Computed values

ωB97M-V//r2SCAN+rVV10 run on non-crystalline HfO2 with 6.7 surface OH groups per square nanometer, reaction O-H* + LaCp3 → O-La(C5H5)2* + CpH (LaCp3 = tris(cyclopentadienyl)lanthanum) at a full inhibitor layer of (dimethylamino)trimethylsilane (bound by SiMe3(NMe2) + H* → SiC3H9* + C2H7N; 2.5 per nm²), 1.19 nm² surface unit cell (remark: not checked against measurements; one patch of a glass that a learned potential made) finished: transition-state energy relative to the separated reactants = 0.89 eV, Ea from the adsorbed state = 2.19 eV, transition-state energy difference between the inhibited and uninhibited surfaces (inhibited − uninhibited, each at its best site) = 2.01 eV, ΔE_rxn (separated reactants → adsorbed products) = 0.21 eV, overall energy change of reaction from isolated reactants to isolated products = -0.41 eV
transition-state theory on rev-vdW-DF2//r2SCAN+rVV10 run on methylated amorphous SiO2 (a model of SiOCH), with 2.8 Si-CH3 and 1.4 OH per nm², carrying the product of O-H* + Mo(NMe2)4 → O-Mo(NMe2)3* + HNMe2, reaction Mo(NMe2)3* + H2 → MoH(NMe2)2* + HNMe2, A = 1.45 nm², P = 10 Pa (remark: not checked against measurements; a structure isn't fully relaxed; one patch of a glass that a learned potential made; the reference surface isn't in its lowest form; the reference surface relaxed to a lower form; the slab may have a lower form) finished: log kb (base 10, backward reaction, s⁻¹) at 250 °C = 4.7, Arrhenius activation energy for desorption of the gaseous product at 250 °C = 0.63 eV, base-10 logarithm of the product desorption rate constant in s⁻¹ at 250 °C = 11.2
optB88-vdW//r2SCAN+rVV10 run on non-crystalline Al2O3 with 7.2 surface OH groups per square nanometer, reaction Si2H6 → SiH2(SiH3)* + H* (with one of the surface's OH pulled off it and onto the Si, so that the unit has no bond to the surface), 1.11 nm² surface unit cell (remark: r2SCAN+rVV10 missed its lab check on barriers; a lower path may exist; includes a surface proton's move; one patch of a glass that a learned potential made; the saddle may be that of another motion; the slab has a lower form) finished: Ea from the adsorbed state = 1.52 eV
transition-state theory on optB88-vdW//r2SCAN+rVV10 run on clean W(110) surface, reaction Al(iBu)3 → Al(iBu)2* + iBu* (Al(iBu)3 = triisobutylaluminium) at a full inhibitor layer of aniline (bound by aniline → C6H6N* + ½ H2; 2.7 per nm²), A = 1.48 nm², P = 10 Pa (remark: not checked against measurements; an unconfirmed saddle; the product can fall back, so it assumes a further step that takes 1 s; with estimated vibrations) finished: log10 of the net turnover frequency in s⁻¹ at 150 °C, neglecting competing reactions = -34.7, log10 of the net turnover frequency in s⁻¹ at 250 °C, neglecting competing reactions = -28.9, log10 of the net turnover frequency in s⁻¹ at 350 °C, neglecting competing reactions = -26.8
transition-state theory on r2SCAN+rVV10 run on bare Cu(111), H2O adsorbed on a full inhibitor layer of 1-hexyne (bound by BuCCH → C6H9* + ½ H2; 6.1 per nm²), 1.48 nm² cell, gas at 10 Pa (remark: this method missed its lab check on layers' densities and losses; includes a rearrangement of the surface) finished: log10(equilibrium coverage) of the molecularly adsorbed species at 250 °C, as a fraction of sites and with reactions neglected = -10.2
transition-state theory on rev-vdW-DF2//r2SCAN+rVV10 run on TiN(111) fully covered by NH groups sitting where the next N atoms would be, reaction Ru(dmbd)(CO)3 → Ru(dmbd)(CO)2* + CO (Ru(dmbd)(CO)3 = tricarbonyl(2,3-dimethylbutadiene)ruthenium), A = 0.93 nm², P = 10 Pa (remark: this method missed its lab check on sticking probabilities; a product has no bond to the surface, and might desorb; the saddle may be that of another motion) finished: log10 of the net turnover frequency in s⁻¹ at 150 °C, neglecting competing reactions = -12.9, log10 of the net turnover frequency in s⁻¹ at 250 °C, neglecting competing reactions = -10.4, log10 of the net turnover frequency in s⁻¹ at 350 °C, neglecting competing reactions = -8.6, log10 of the net turnover frequency in s⁻¹ at 450 °C, neglecting competing reactions = -7.4
transition-state theory on r2SCAN+rVV10 run on clean Ru(0001) surface, reaction Si(OH)(OtBu)3 → Si(OH)(OtBu)2* + OtBu* (Si(OH)(OtBu)3 = tris(tert-butoxy)(hydroxy)silane) at a full inhibitor layer of aniline (bound by aniline → C6H6N* + ½ H2; 1.9 per nm²), A = 1.57 nm², P = 10 Pa (remark: not checked against measurements; from a constrained structure, not a true saddle; the inhibitors move aside, over an unknown barrier; with estimated vibrations) finished: log10 of the pre-exponential factor for the reaction from the adsorbed state in s⁻¹ at 250 °C = 11.7, log k (base 10, k in s⁻¹) for the surface reaction from the adsorbed state at 250 °C = -26.4
transition-state theory on r2SCAN+rVV10 run on amorphous Si3N4 with 4.3 NH2 and 4.3 NH per nm², reaction [C5H7O2]* + Ru(cymene)(chd) → [C5H7O2]Ru(cymene)* + chd (Ru(cymene)(chd) = (1,3-cyclohexadiene)(p-cymene)ruthenium) at a full inhibitor layer of acetylacetone (enol) (bound by Hacac + NH2* → C5H7O2* + NH3; 3.4 per nm²), 1.16 nm² cell, gas at 10 Pa (remark: not checked against measurements; its edge-sharing tetrahedra may be unusually reactive; no saddle was found; one patch of a glass that a learned potential made; the products lie above the transition state; the slab has a lower form; with estimated vibrations) finished: decadic logarithm of the reaction probability per incident molecule at 250 °C = -23.1
r2SCAN+rVV10 run on bare Mo(110), MoF6 adsorbed on a full inhibitor layer of 3-hexyne (bound by hexyne → C6H9* + ½ H2; 3.3 per nm²), less one molecule per cell,, 1.54 nm² cell finished: shortest F–Mo distance between the molecule and the surface (F in the molecule, Mo in the surface) = 2.06 Å, vertical position of the precursor's Mo atom relative to the topmost non-hydrogen atom of the unperturbed layer, positive above = -0.4 Å, total Bader charge of the adsorbed molecule = -1.68 e
transition-state theory on HSE06-D3(BJ)//r2SCAN+rVV10 run on hydroxylated wurtzite ZnO(0001) (5.6 bridging OH/nm²), reaction Ru(EtCp)2 → Ru(EtCp)* + EtCp* (Ru(EtCp)2 = bis(ethylcyclopentadienyl)ruthenium) at a full inhibitor layer of aniline (bound by aniline + OH* → C6H6N* + H2O; 4.9 per nm²), less one molecule per cell,, A = 1.44 nm², P = 10 Pa (remark: not checked against measurements; a structure isn't fully relaxed; a surface atom is drawn up, over an unknown barrier; from a constrained structure, not a true saddle; the final products' energy is unknown; the polar slab has an unscreened field; with estimated vibrations) finished: log10 of the net turnover frequency in s⁻¹ at 150 °C, neglecting competing reactions = -101.9, log10 of the net turnover frequency in s⁻¹ at 250 °C, neglecting competing reactions = -82.6, log10 of the net turnover frequency in s⁻¹ at 350 °C, neglecting competing reactions = -69.4
transition-state theory on ωB97M-V//r2SCAN+rVV10 run on OH/H-terminated Si(100)-(2×1) (one of each per dimer, all OH on the same side of the dimer row), reaction Si-H* + Ru(tmm)(CO)3 → Si-Ru(CO)3(tmm·H)* (Ru(tmm)(CO)3 = tricarbonyl(trimethylenemethane)ruthenium), A = 1.18 nm², P = 10 Pa (remark: r2SCAN+rVV10 missed its lab check on sticking probabilities; from a constrained structure, not a true saddle; with estimated vibrations) finished: log k (base 10, k in s⁻¹) for the surface reaction from the adsorbed state at 250 °C = -6.0
transition-state theory on HSE06-D3(BJ)//r2SCAN+rVV10 run on amorphous MoO3 with an OH density of 4.1 nm⁻², as a model of native Mo oxide, reaction O-H* + MoCl5 → O-MoCl4* + HCl at a full inhibitor layer of (dimethylamino)trimethylsilane (bound by SiMe3(NMe2) + H* → SiC3H9* + C2H7N; 2.7 per nm²), A = 1.46 nm², P = 10 Pa (remark: not checked against measurements; a surface atom is drawn up, over an unknown barrier; from a constrained structure, not a true saddle; its electronic state is in doubt; may be too low, as electrons probably enter the slab's coarsely sampled conduction band; one patch of a glass that a learned potential made; the true top may be higher; with estimated vibrations) finished: decadic logarithm of the reaction probability per incident molecule at 400 °C = -2.1